Calculated properties

[DFT-PBE] tetragonal NaAlSi (P4/nmm), Sn substituting for Al, 1 out of 8 (remark: doubtful: it includes the strain energy of another functional's geometry): substitution energy E_sub = 0.93 eV
[DFT-r2SCAN] AgCuS (Cmcm), (010) surface, 10.1 Å film: surface energy per unit area = 0.44 J/m²
[DFT (LDA)] Pd (Fm-3m), (110) surface, 5.6 Å film: density of electronic states g(E) within roughly 0.2 eV on either side of the Fermi level = 2.553 states/eV per atom
[DFT-PBEsol] tetragonal Hf4CP4 (I4/mmm): volume per atom = 23.3 Å^3/atom
[DFT-r2SCAN] monoclinic ZnVF5 (C2/c): max. atomic spin moment ms = 1.872 Bohr magnetons
[DFT (LDA)] trigonal ordered InP0.5Sb0.5 (P3m1), Ge substituting for Sb, +0.5% (0001) epitaxial strain, dopant fraction 1/9: density of electronic states g(E) within roughly 0.4 eV on either side of the Fermi level = 0.114 states/eV per atom
[DFT-PBE] L12 Fe3Ge: magnetic moment = 1.56 μB/atom; vs experiment: saturation moment per atom = 1.65 μB (cubic)
[DFT-PBEsol] monoclinic RuMoIr2Si8 (P2/m): density of electronic states g(E) within roughly 0.4 eV on either side of the Fermi level = 0.379 states/eV per atom
[DFT (LDA)] trigonal Sn6C5Ge (P3m1), Ga substituting for Sn (site 3 of 6), Ga doping level: 16.7%: density of electronic states g(E) within roughly 0.4 eV on either side of the Fermi level = 0.101 states/eV per atom
[DFT-r2SCAN] PdAu3 (I4/mmm), (100) surface, 6.1 Å film (remark: doubtful: it includes the strain energy of another functional's geometry): surface energy per unit area = 1.20 J/m²
[PET-MAD-S 1.6 (machine-learned potential)] CaF2-type AuIn2, (111)-oriented surface, thickness t = 3.9 Å: surface energy per unit area = 0.57 J/m²
[DFT (LDA)] 2H-LaBr2: density of electronic states g(E) within roughly 0.2 eV on either side of the Fermi level = 1.447 states/eV per atom